DFT results

Formula  Symmetry  Case  expt.  Method  Remark  Result
HILi2O(001) surface  Pnma, #62  film 13.2 angstroms in thickness  -  HSE06  -  theoretical band gap 4.8 eV
TaW6  Fmmm  -  -  PBEsol  -  Debye temperature ΘD from the average sound velocity 360.5 K
α-germanium telluride  R3m, #160  -  optical gap 0.5 eV  SCAN  doubtful  theoretical band gap 0.5 eV
Al5BN6  P-62m, #189  -  -  rVV10  -  highest Gamma-point phonon wavenumber of the calculated cell 1008 cm^-1
C15 Bi2K  -  K-site Y (YK), 1 in every 8 substituted  -  PET-OMat-S (machine-learned potential)  -  substitution energy E_sub 0.8 eV
alpha-gallium oxide  R-3c, #167  neutral Ga vacancy defect (VGa), 40-atom supercell, Ga-rich conditions  -  MACE-MPA-0 (machine-learned potential)  -  E_f 9.0 eV
AgBa2Cu2NaO4  P-1, #2  Cu-site Pd (PdCu) (6-fold site), 1 in every 6 substituted  -  PBE  -  unit-cell parameter a 5.528 Å; length of lattice vector b 6.381 Å; lattice constant c 6.888 Å; average nearest-neighbor distance at the 2-coordinate dopant site 1.976 Å; ΔV_atom/V_atom 1.040 %
SnPt3S2Se6  -  sheet  -  LDA  -  formation energy per atom -0.3 eV/atom
hexagonal graphite (carbon)  -  atomically thin sheet, 4-layer-thick film  C (graphene, P6/mmm): ionisation energy 4.6 eV (monolayer)  LDA  -  ionisation energy 4.8 eV
tetragonal silver indium sulfide(110) surface  -  film 6.3 angstroms in thickness  -  PET-OMAD-S (machine-learned potential)  -  specific surface energy 0.4 J m⁻²
GeMgO6SnZn  R3, #146  Zn-site In (InZn), 1 in every 4 substituted  -  r2SCAN+rVV10  -  substitution energy E_sub 1.6 eV
wurtzite indium nitride(11-20) surface  -  film 5.3 angstroms in thickness  -  RPBE  -  ionisation energy 5.0 eV